We ran DFT-r2SCAN on Sn8S2Se3Te3 (space group Pmm2) (remark: doubtful: it includes the strain energy of another functional's geometry) and found that its E_f is -0.32 eV per atom. We ran WC on Ta6C5 (space group C2/m) and found that its E_f is -0.75 eV per atom.